NH adsorbed on PtSi(011) with Si termination (axes b < a < c), 1.58 nm² of surface per periodic cell by rev-vdW-DF2 (remark: not checked against measurements; the surface itself rearranges; lies above a mixture of thinner and denser layers in rev-vdW-DF2) → mean formation energy per adsorbate (5.1 per nm², against NH3(g) and H2(g)) 0.29 eV, mean formation energy per adsorbate (10.8 per nm², against NH3(g) and H2(g)) 0.48 eV
(CH3)3CN-covered Al-terminated Al3Ta(110), 1.86 nm² of surface per periodic cell by rev-vdW-DF2 (remark: not checked against measurements) → mean formation energy per adsorbate (0.5 per nm², against CH4(g), NH3(g) and H2(g)) 1.54 eV, mean formation energy per adsorbate (1.1 per nm², against CH4(g), NH3(g) and H2(g)) 1.51 eV, mean formation energy per adsorbate (1.6 per nm², against CH4(g), NH3(g) and H2(g)) 1.59 eV, mean formation energy per adsorbate (2.2 per nm², against CH4(g), NH3(g) and H2(g)) 1.63 eV, mean formation energy per adsorbate (2.7 per nm², against CH4(g), NH3(g) and H2(g)) 1.70 eV, mean formation energy per adsorbate (3.2 per nm², against CH4(g), NH3(g) and H2(g)) 1.85 eV
CN-covered Si-terminated TiSi(210) surface (cell axes b < c < a), 0.97 nm² of surface per periodic cell by r2SCAN+rVV10//rev-vdW-DF2 (remark: not checked against measurements) → mean formation energy per adsorbate (9.2 per nm², against CH4(g), NH3(g) and H2(g)) 3.05 eV
an adlayer of CN on Co/Si-terminated CoSi2(110), 1.21 nm² cell by r2SCAN+rVV10//rev-vdW-DF2 (remark: not checked against measurements) → mean formation energy per adsorbate (10.7 per nm², against CH4(g), NH3(g) and H2(g)) 3.07 eV, mean formation energy per adsorbate (11.5 per nm², against CH4(g), NH3(g) and H2(g)) 3.24 eV, mean formation energy per adsorbate (13.2 per nm², against CH4(g), NH3(g) and H2(g)) 3.49 eV
OH-covered Si-terminated NiSi2(111), 1.15 nm² of surface per periodic cell by RPBE//rev-vdW-DF2 (remark: not checked against measurements; the surface itself rearranges) → mean formation energy per adsorbate (9.5 per nm², against H2O(g) and H2(g)) -0.67 eV, mean formation energy per adsorbate (11.3 per nm², against H2O(g) and H2(g)) -0.62 eV
NH2-covered Si-terminated Mo3Si(110), 1.35 nm² of surface per periodic cell by RPBE//rev-vdW-DF2 (remark: not checked against measurements) → mean formation energy per adsorbate (0.7 per nm², against NH3(g) and H2(g)) -0.39 eV, mean formation energy per adsorbate (3.0 per nm², against NH3(g) and H2(g)) -0.37 eV, mean formation energy per adsorbate (4.4 per nm², against NH3(g) and H2(g)) -0.29 eV, mean formation energy per adsorbate (5.9 per nm², against NH3(g) and H2(g)) -0.24 eV, mean formation energy per adsorbate (8.9 per nm², against NH3(g) and H2(g)) -0.08 eV, mean formation energy per adsorbate (10.3 per nm², against NH3(g) and H2(g)) 0.06 eV
CN adlayer on the Ru/Si-terminated RuSi(110) surface (CsCl structure), 0.97 nm² of surface per periodic cell by rev-vdW-DF2 (remark: not checked against measurements; the surface itself rearranges) → mean formation energy per adsorbate (8.2 per nm², against CH4(g), NH3(g) and H2(g)) 2.81 eV
an adlayer of BH on Mo(110), 1.12 nm² cell by RPBE//rev-vdW-DF2 (remark: lies above a mixture of thinner and denser layers in rev-vdW-DF2) → mean formation energy per adsorbate (2.7 per nm², against BH3(g) and H2(g)) -1.63 eV, mean formation energy per adsorbate (15.2 per nm², against BH3(g) and H2(g)) -1.47 eV